Computed values

According to ωB97X-D3(BJ), gaseous GaBr3(NCMe)⁻ (doublet, in loosely held pieces, anion of: (acetonitrile)tribromogallium) has a shortest Ga–Br interatomic distance of 2.402 Å and an interatomic distance d(Ga-N) of 6.615 Å.